DFT results

According to r2SCAN meta-GGA, the (11-20) face of C1 Sb1 Ti2 [P63/mmc, hexagonal] (8.0 Å thick film) (remark: doubtful) has a density of states within about 0.2 eV of the Fermi level of 0.576 states/eV per atom.

At the DFT (PBEsol) level, the (10-10) face of triuranium octaoxide [P-62m, hexagonal] (17.6 Å thick film) shows a surface energy of 0.80 J/m2.